Simulation summary

## an O vacancy in amorphous In-Y oxide (In:Y = 5:1)
r2SCAN meta-GGA results
remark: a learned potential made the glass; not checked against measurements; the RPA puts such levels lower in energy; some of its traps are shallow in r2SCAN, and may ionise in a larger cell; leaves out sites that trap nothing; at some sites another trap is over 1 eV lower
standard deviation over sites of the transition level (+2/0): 0.46 eV
standard deviation over sites of the transition level (+2/0, after any downhill hop at each charge): 0.60 eV
standard deviation over sites of the transition level (+2/0, with both charges kept at one site): 0.55 eV

## missing oxygen atom in amorphous In-Ga-Mg oxide with In, Ga and Mg in the atomic ratio 1:1:1
HSE06 (relaxed in HSE06) results
remark: a learned potential made the glass; not checked against measurements; the RPA puts such levels lower in energy; at some sites another trap is over 1 eV lower
standard deviation over sites of the transition level (+2/0): 0.32 eV
standard deviation over sites of the transition level (+2/0, after any downhill hop at each charge): 0.26 eV
standard deviation over sites of the transition level (+2/0, with both charges kept at one site): 0.38 eV

## F on O's site in amorphous In-Ga-Zn oxide (In:Ga:Zn = 1:3:6)
DD-PBE0 results
remark: a learned potential made the glass; not checked against measurements; some of its traps are shallow in r2SCAN, and may ionise in a larger cell
standard deviation over sites of the transition level (+1/-1): 0.20 eV

## H_i in a-In-Ga-Zn-O (In:Ga:Zn = 4:1:1)
HISS results
remark: a learned potential made the glass; not checked against measurements
standard deviation over sites of the transition level (+1/-1, counting only the hydride at -1): 0.20 eV

## an O vacancy holding one H in amorphous In-Ti oxide (In:Ti = 5:1)
HSE06 (relaxed in HSE06) results
remark: a learned potential made the glass; not checked against measurements; the RPA puts such levels lower in energy; single trapped electrons weren't searched, and may be lower in hybrids; some of its traps are shallow in r2SCAN, and may ionise in a larger cell; leaves out sites that trap nothing; at some sites another trap is over 1 eV lower
standard deviation over sites of the transition level (+1/-1): 0.26 eV
standard deviation over sites of the transition level (+1/-1, after any downhill hop at each charge): 0.26 eV

## Cl on O's site in amorphous In-Zn oxide (In:Zn = 1:1)
HSE06 (relaxed in HSE06) results
remark: a learned potential made the glass; not checked against measurements; some sites trap no further electrons; some of its traps are shallow in r2SCAN, and may ionise in a larger cell
standard deviation over sites of the transition level (+1/-1): 0.25 eV

## fluorine substituting for oxygen in amorphous indium gallium zinc oxide (In:Ga:Zn = 2:1:2)
r2SCAN meta-GGA results
remark: a learned potential made the glass; not checked against measurements; some sites trap no further electrons; some of its traps are shallow in r2SCAN, and may ionise in a larger cell
standard deviation over sites of the transition level (+1/-1): 0.30 eV